{"formula": "InAlP2 (P-4m2) containing 1.4×10²¹ Si atoms/cm³ in place of 12.5% of the In atoms", "case": "ordered-alloy model without spin-orbit coupling, periodic arrangement of neutral dopant atoms, undoped bulk r2SCAN cell dimensions", "xc": "TASK on r2SCAN geometries", "remark": "the same calculation in HSE06 missed its lab check; the sampled k-points may miss some valleys", "m*_opt (undoped host + jellium, same electron concentration) [mₑ]": 0.455, "unscreened ω_p of the jellium-compensated pristine host at equal electron concentration [eV]": 2.03}